Simulation summary

ZnMg5O6 (C2/m), +1.5% shear strain between [001] and [010] | PBEsol+U (remark: doubtful) | hole mass (harmonic mean over directions): 1.971 m_e
NbTaLi2O6 (R3), -2.4% uniaxial strain along [11-20] | PBEsol | hole mass (harmonic mean over directions): 1.862 m_e | energy relative to the unstrained cell: 3.847 meV/atom | uniaxial stress, positive in tension: -4.547 GPa
KYHf2O6 (Amm2) | RPBE | hole mass (harmonic mean over directions): 1.701 m_e
RbSO2F (P21/m), +1% biaxial strain in the (001) plane | PBEsol+D3 | hole mass (harmonic mean over directions): 3.944 m_e | energy relative to the unstrained cell: 0.701 meV/atom | mean in-plane stress, positive in tension: 0.627 GPa